DFT results

formula & space group & theory & magnetic moment [μB per atom] \\
\hline
Sr$_6$Al$_7$O$_{16}$ & I-43d & DFT-r2SCAN & 0.00 \\
SrMo(PO4)2 & C2/m & r2SCAN+U & 0.00 \\